{"compound": "Co3CrSe4", "space_group": "P-43m", "method": "r2SCAN+U and HSE06", "stiffness matrix element C44 [GPa]": 16.3, "stiffness matrix element C55 [GPa]": 18.1, "stiffness matrix element C66 [GPa]": 19.5, "stiffness matrix element C15 [GPa]": -0.6, "stiffness matrix element C25 [GPa]": -3.4, "stiffness matrix element C35 [GPa]": -1.5}